Calculated properties

[HSE06 on r2SCAN geometries] amorphous InGaZnO4 (cooled at 270 K/ps), H atom (of a hydroxyl; nearest O at 0.978 and 1.89 Å; its O has In at 2.15 Å (which has 5 O), In at 2.18 Å (6 O), In at 2.43 Å (7 O)) at interstitial H (charge +1; as a hydroxyl; nearest metals In at 2.6 Å, In at 2.7 Å, In at 2.8 Å, Ga at 2.8 Å and Zn at 2.9 Å) (remark: such values missed their lab check, which had only other elements; a learned potential made the glass; includes a lasting rearrangement of the glass): NQCC C_Q for ²H = 0.257 MHz, quadrupolar asymmetry = 0.04